Compound & Case & Theory & Result \\
\hline
wurtzite GaN with Fe on 4.17% of the cation sites & stress-free, one quasi-random Ga46Fe2N48 cell & r2SCAN+rVV10 & effective number of nearest neighbors of Ga 4.0; d$_{mean}$(Ga), bond length 1.944 Å; effective number of nearest neighbors of Fe 4.0; d$_{mean}$(Fe), bond length 1.963 Å; effective number of nearest neighbors of N 4.0; d$_{mean}$(N), bond length 1.945 Å \\
GaN with 33.3% cation-site Gd doping in the layered-hexagonal (h-BN-type) phase, layers held planar & film constrained in plane to the (0001) net of the wurtzite phase, equibiaxial strain +3%, alloy modeled by one Ga$_{32}$Gd$_{16}$N$_{48}$ SQS & r2SCAN+rVV10 & effective number of nearest neighbors of Ga 3.4; d$_{mean}$(Ga), bond length 1.952 Å; effective number of nearest neighbors of Gd 4.4; d$_{mean}$(Gd), bond length 2.277 Å; effective number of nearest neighbors of N 3.1; d$_{mean}$(N), bond length 2.003 Å \\
vacancy-compensated Ga-doped ZrO$_2$ in the antipolar Pbca structure, 12.5% Ga on cation sites, 3.12% V_O on O sites & in-plane lattice fixed to the polar phase's (001) plane at 0% biaxial strain, most stable orientation of this phase, one Zr$_{28}$Ga$_4$O$_{62}$ special quasirandom structure & r2SCAN+rVV10 & effective number of nearest neighbors of Ga 5.4; d$_{mean}$(Ga), bond length 2.006 Å; effective number of nearest neighbors of Zr 6.6; d$_{mean}$(Zr), bond length 2.143 Å; effective number of nearest neighbors of O 3.3; d$_{mean}$(O), bond length 2.124 Å \\